H-covered Ge(100)-p(2×1) with all dimers doubly occupied (one H per dimer Ge), Xe atom (no bond to the surface) of reacted XeF2 (split into Xe (with no bond to the surface) and 2 × F (on Ge)), adsorption density 0.78 nm⁻²
functional: r2SCAN ΔSCF on r2SCAN+rVV10 geometries
remark: its lab check passed, but had no case like this; other products may be lower
E_B(Xe 3d5/2) (adsorbate-free surface E_vac = 0, calibrated to one experimental line): 675.04 eV

gallium(III) nitride, Zn-S pair (Zn_Ga–S_N), energetically preferred configuration in each charge state
functional: r2SCAN
remark: not checked against measurements
algebraically smallest eigenvalue of P_ij, the elastic dipole tensor, in the 0 charge state (positive if the crystal expands): 15.2 eV
intermediate eigenvalue of the elastic dipole tensor in charge state 0 (positive for lattice expansion): 16.0 eV
elastic dipole tensor, max. principal value (q = 0, > 0 for expansion): 16.8 eV

clean Rh(111), band of the antisymmetric C-H stretch of CH3 bonded to C (the highest in wavenumber of 3 such; 2 modes per cell) at the reacting site after the step ZnEt2 → ZnEt* + Et*, cell area 1.0 nm²
functional: r2SCAN+rVV10
remark: such values missed their lab check in r2SCAN+rVV10; the product may have lower forms
harmonic band position averaged over modes with intensities as weights: 3037 1/cm
ν_anh (Morse estimate): 2904 1/cm
harmonic frequency with H replaced by D: 2247 1/cm

aqueous cleavage of the Si-C bond of Si(OH)3-CF3 (a cluster model of a low-k film, as made or after a plasma) by water, associative mechanism in pure water, 3 extra explicit H2O, alternative to the lowest-energy path found
functional: ωB97M-V/C-PCM//B3LYP-D4
remark: this method missed its lab check
ΔG‡ at 25 °C (maximum rise in G from the reactants or any prior minimum): 102.0 kJ/mol